First-principles data

r2SCAN and r2SCAN+rVV10 gives Zn3Te2Se in Cc a refractive index n for polarisation along θ = 47° from z, φ = 0° from x of 2.722, a refractive index n<sub>b</sub> (E ∥ b) of 2.725 and a refractive index n for polarisation along θ = 43° from z, φ = 180° from x of 2.730.
r2SCAN+rVV10 predicts that 2H-SnS2 in P-3m1 (at 300 K) has a median phonon mean free path for heat conduction of 64 nm, a v<sub>median</sub> of heat-carrying phonons of 3.1 km/s and a median τ<sub>ph</sub> (heat carriers) of 17 ps.
HSE06+SOC gives SrAg<sub>2</sub>GeSe<sub>2</sub>S<sub>2</sub> in C2, monoclinic an intrinsic Seebeck coefficient at 600 K with DOS scattering of -468 uV/K and an intrinsic Seebeck coefficient at 900 K with DOS scattering of -226 uV/K.
r2SCAN+rVV10 gives ZnAu<sub>2</sub>GeTe<sub>4</sub> in I-42m, tetragonal (remark: has imaginary modes; without LO-TO splitting) a highest phonon wavenumber at q = 0 (without LO–TO splitting) of 213 1/cm.
r²SCAN gives the lanthanum bismuth oxide La<sub>3</sub>BiO<sub>3</sub> in C2/m, monoclinic (at T = 300 K) a median speed of heat-carrying phonons along the lowest-κ direction of 1.3 km/s and a median lifetime of heat-carrying phonons along the direction of lowest thermal conductivity of 15 ps.
r2SCAN and r2SCAN+rVV10 predicts that As<sub>2</sub>P in Cm, monoclinic has a highest polar LO phonon frequency of 384 1/cm.
r²SCAN predicts that Li<sub>2</sub>CdSiO<sub>4</sub> in Pmn2<sub>1</sub>, orthorhombic has a n<sub>a</sub> of 1.775, a refractive index n<sub>b</sub> (E ∥ b) of 1.705 and a n (E ∥ c) of 1.757.
r2SCAN+U predicts that MgZnNiTi<sub>3</sub>O<sub>9</sub> in P3, trigonal has an average Mg vibrational frequency ω<sub>av</sub> of 316 1/cm, an average Zn vibrational frequency ω<sub>av</sub> of 169 1/cm, an average Ni vibrational frequency ω<sub>av</sub> of 213 1/cm, an average Ti vibrational frequency ω<sub>av</sub> of 328 1/cm and an average O vibrational frequency ω<sub>av</sub> of 450 1/cm.
r²SCAN predicts that Al2S3 in I41/amd (at 300 K) has a κ<sub>lat</sub> (a axis) of 6.2 W m⁻¹ K⁻¹, a LTC along the b-axis of 6.2 W m⁻¹ K⁻¹ and a lattice part of the thermal conductivity along c of 5.8 W m⁻¹ K⁻¹.
r2SCAN+rVV10 gives SrCeAuTeSe<sub>2</sub> in C2/m, monoclinic an energy above hull (E<sub>hull</sub>) of 90 meV atom⁻¹, a cohesive energy per atom of 4.60 eV/atom and a mass per unit volume of 6.81 g/cm^3.
r²SCAN predicts that cesium tetrabromothallate(III) (CsTlBr<sub>4</sub>) in P2<sub>1</sub>2<sub>1</sub>2<sub>1</sub>, orthorhombic has a n<sub>a</sub> of 1.887, a refractive index n<sub>b</sub> (E ∥ b) of 1.888 and a n (E ∥ c) of 1.894.
r2SCAN+rVV10 gives the rubidium platinum telluride Rb<sub>2</sub>PtTe<sub>2</sub> in Immm, orthorhombic an energy above hull (E<sub>hull</sub>) of 0.0 meV atom⁻¹, a cohesive energy per atom of 3.50 eV/atom, a mass per unit volume of 6.01 g/cm^3 and an E<sub>form</sub> (SOC) of -0.917 eV/atom.
r2SCAN+rVV10 and PBEsol+U predicts that the bismuth manganese sulfide Bi<sub>4</sub>MnS<sub>7</sub> in C2/m, monoclinic has a static ε<sub>r</sub> of 86.1.
r²SCAN predicts that Ca<sub>2</sub>(Se<sub>2</sub>O<sub>5</sub>)(SeO<sub>3</sub>) in P-1, triclinic has a highest polar LO phonon frequency of 928 1/cm.
r2SCAN+rVV10 predicts that ordered Cd<sub>0.5</sub>Zn<sub>0.5</sub>Te<sub>0.5</sub>Se<sub>0.5</sub> in R3m, rhombohedral has a shortest Zn–Se bond length of 2.44 Å, a shortest Zn–Te bond length of 2.64 Å and a shortest Cd–Se bond length of 2.65 Å.
r²SCAN predicts that the sodium silver fluoride Na<sub>2</sub>AgF<sub>4</sub> in P2<sub>1</sub>/c, monoclinic has an rms displacement of Na along the a axis at 298 K of 0.129 Å, an rms displacement u<sub>rms</sub> of Na along [010] at T = 298 K of 0.133 Å, a root-mean-square displacement of sodium along the c axis at 298 K of 0.131 Å, an rms displacement of Ag along the a axis at 298 K of 0.116 Å, an rms displacement u<sub>rms</sub> of Ag along [010] at T = 298 K of 0.113 Å and a root-mean-square displacement of silver along the c axis at 298 K of 0.113 Å.
r2SCAN+SOC gives ordered Sr<sub>0.5</sub>Ca<sub>0.5</sub>P in P-62m, hexagonal (remark: The undoped crystal's own electrons and holes change the coefficient by 10 μV/K or more up to 10¹⁹ per cm³ at 900 K, and the second set's often at heavier doping and lower temperature too. Those values hang on the gap, and on giving electrons and holes the same relaxation time. r2SCAN usually makes a gap too narrow. HSE06 gives these bands a gap of 1.11 eV) a number density of carriers of each sign without doping at 600 K of 6.2e+16 cm⁻³ and a number density of carriers of each sign without doping at 900 K of 1.5e+18 cm⁻³.
r2SCAN+rVV10 predicts that the strontium calcium arsenide Sr<sub>2</sub>Ca<sub>3</sub>As<sub>4</sub> in P2<sub>1</sub>/c, monoclinic (at T = 600 K) has a κ<sub>lat</sub> (a axis) of 0.82 W m⁻¹ K⁻¹, a LTC along the b-axis of 0.87 W m⁻¹ K⁻¹ and a lattice part of the thermal conductivity along c of 0.90 W m⁻¹ K⁻¹.
r2SCAN+U gives nickel metavanadate (NiV<sub>2</sub>O<sub>6</sub>) in C2/c, monoclinic (at T = 600 K) a κ<sub>lat</sub> (a axis) of 1.7 W m⁻¹ K⁻¹, a LTC along the b-axis of 1.8 W m⁻¹ K⁻¹ and a lattice part of the thermal conductivity along c of 2.5 W m⁻¹ K⁻¹.
r2SCAN+SOC gives free holes in ordered CdSnAs<sub>1.5</sub>P<sub>0.5</sub> in C2, monoclinic (remark: The undoped crystal's own electrons and holes change the coefficient by 10 μV/K or more up to 10¹⁸ per cm³ at 300 K, up to 10¹⁹ at 600 K and up to 10¹⁹ at 900 K, and the second set's often at heavier doping and lower temperature too. Those values, of which some even have their sign reversed, hang on the gap, and on giving electrons and holes the same relaxation time. r2SCAN usually makes a gap too narrow. HSE06 gives these bands a gap of 0.50 eV) a maximum PF/τ at 300 K of 8.8 ×10¹⁰ W/(m K² s), a maximum PF/τ at 600 K of 31 ×10¹⁰ W/(m K² s) and a maximum PF/τ at 900 K of 56 ×10¹⁰ W/(m K² s).
r2SCAN+SOC predicts that electrons as charge carriers in cubic PZO has a Seebeck coefficient at 600 K and a carrier concentration of 1e+18 cm⁻³ of -541 uV/K, a Seebeck coefficient at 600 K and a carrier concentration of 1e+19 cm⁻³ of -344 uV/K, a Seebeck coefficient at 600 K and a carrier concentration of 1e+20 cm⁻³ of -162 uV/K and a Seebeck coefficient at 600 K and a carrier concentration of 1e+21 cm⁻³ of -50 uV/K.
r²SCAN predicts that NaMg<sub>3</sub>Al<sub>6</sub>Si<sub>6</sub>O<sub>18</sub>(BO<sub>3</sub>)<sub>3</sub>(OH)<sub>4</sub> in R3m, rhombohedral has an average Na vibrational frequency ω<sub>av</sub> of 163 1/cm, an average Mg vibrational frequency ω<sub>av</sub> of 352 1/cm, an average Al vibrational frequency ω<sub>av</sub> of 417 1/cm, an average H vibrational frequency ω<sub>av</sub> of 1664 1/cm, an average Si vibrational frequency ω<sub>av</sub> of 609 1/cm and an average B vibrational frequency ω<sub>av</sub> of 918 1/cm.
r2SCAN+U gives the zinc vanadium oxide Zn<sub>2</sub>VO<sub>4</sub> in P4<sub>1</sub>22, tetragonal an average volume per atom of 10.6 Å^3/atom.
r2SCAN+U gives ilmenite-type NiMnO<sub>3</sub> an orientation-averaged linear expansion coefficient α(300 K) of 7.0 10⁻⁶/K, an average linear CTE (300–1000 K) of 8.8 10⁻⁶/K, a fully quasi-harmonic thermal expansion coefficient at 300 K of 7.2 10⁻⁶/K, a mean Gruneisen coefficient γ(300 K) of 1.33, a thermal pressure coefficient γ<sub>V</sub> at 300 K of 4.2 MPa/K and a ZPE-induced relative change in equilibrium volume of 0.85 % of volume.